Simulation summary

(101)-oriented alpha-cristobalite SiO2 with 4.9 Q3 Si-OH surface sites per nm², band of the Si-O stretch of OH bonded to Hf and Si (one mode per cell) at the reacting site after the step O-HfCl3* + H2Se → O-HfCl2(SeH)* + HCl (earlier: HfCl4 binds at O-H and loses Cl as HCl), 1.6 nm² supercell | rev-vdW-DF2 (remark: the product may have lower forms) | mean length of the bonds involved in the stretch: 1.691 Å